Task: estimate the r2SCAN+U result for columbite-type Nb₂NiO₆.
Answer: ΔHf -2.65 eV atom⁻¹

Q: What does r2SCAN+rVV10 give for AsSe₂ [C2, No. 5]?
A: The magnetic moment is 0.00 μ_B/atom.

Task: estimate the r2SCAN+U result for MgNiSi2O6 [C2/c] (remark: without scattering by spins).
Answer: κph,a (300 K, r2SCAN+U BTE) 10.53 W m-1 K-1, b-axis κL at 300 K from the phonon BTE with r2SCAN+U 10.37 W m-1 K-1, c-axis lattice thermal conductivity at 300 K from the Boltzmann transport equation with r2SCAN+U 15.75 W m-1 K-1, largest principal value of the r2SCAN+U BTE lattice thermal conductivity tensor at 300 K 18.67 W m-1 K-1 and κl,avg (300 K, isotopically pure, BTE, r²SCAN+U) 12.94 W m-1 K-1

Q: What does HSE06 give for CaAs₂P [P-1, No. 2] (temperature: 300)?
A: The maximum directional lattice thermal conductivity κ_lat at T = 300 K (BTE with HSE06 force constants) is 4.42 W m-1 K-1, the κL,avg (300 K, isotopically pure, BTE, HSE06) is 3.26 W m-1 K-1, the proportion of heat-carrying phonon scattering due to 4-phonon interactions at 300 K (Peierls-Boltzmann equation, HSE06 hybrid functional) is 7.6 %, the mean free path above which phonons carry half of the heat at 300 K (Boltzmann transport, HSE06) is 17.5 nm, the phonon thermal conductivity along a at 300 K from the BTE with HSE06 force constants is 2.51 W m-1 K-1 and the κL along b at 300 K (BTE, HSE06) is 3.16 W m-1 K-1.

Q: What does r2SCAN give for antiperovskite SnSr₃O?
A: The ΔHf is -1.70 eV atom⁻¹.

Task: estimate the r2SCAN result for Ga₃Pd₂Ce [P6/mmm, No. 191].
Answer: mass per unit volume 8.67 g cm⁻³, formation energy with respect to competing phases 13 meV/atom and DOS(EF) 0.53 per eV per atom

Task: estimate the r2SCAN result for Sc8Ni2Rh [C2/m].
Answer: volume 19.7 Å³/atom

Q: What does r2SCAN+U give for CoSm₂BaO₅ [Imm2, No. 44] (remark: 4f levels left out)?
A: The calculated band gap is 2.35 eV.

Task: estimate the isotropic Eliashberg theory in r2SCAN result for Ga₄NiTb [Cmcm, No. 63].
Answer: superconducting critical temperature Tc from the isotropic Eliashberg equations 0.6 K

Q: What does r2SCAN give for a (20-1) slab of Mo₂Ho₂C₃ [C2/m, No. 12]?
A: The E_surf is 2.16 J m-2.

Task: estimate the HSE06+D3 result for InMgBr₃ [Pnma, No. 62].
Answer: calculated band gap 2.34 eV

Task: estimate the r2SCAN result for AlGeO₃ [P-31m, No. 162] (temperature: 300, grain: 5).
Answer: lattice thermal conductivity along the c axis at 300 K (BTE, r2SCAN) 32.87 W m-1 K-1